DFT results

compound; symmetry; system; theory; result; measured
CuAu-ordered CuInS2; P-4m2; +1.5% biaxial strain in the (110) plane; LC-ωPBE; "calculated smallest direct gap 6.187 eV; total energy per atom referenced to zero strain 2.290 meV per atom; ⟨σ∥⟩ (tension positive) 1.170 GPa"; unstrained CuInS2 (chalcopyrite, I-42d): band gap = 1.54 eV
MgCd2ZnSTe3; Amm2; -; hybrid DFT (HSE06); calculated smallest direct gap 1.215 eV; -